Ca$_6$Sn$_2$O (Fm$\bar{3}$m, cubic), neutral Sn vacancy, 36-atom cell, μ$_i$ = μ$_i$(pure element) by SevenNet-0 (machine-learned potential) -> formation energy E$_f$ 2.46 eV
MgPt$_4$PdSb (P4/mmm, tetragonal), neutral Sb-on-Pt antisite defect, 28-atom cell, μ$_i$ = μ$_i$(pure element) by DFT-LDA (remark: doubtful: it includes the strain energy of another functional's geometry) -> formation energy E$_f$ 0.46 eV